Computed values

| Formula | Space group | Theory | Calculated minimum direct energy gap [eV] |
|---|---|---|---|
| ScSiS3 | P-31m | DFT-HSE06 | 2.02 |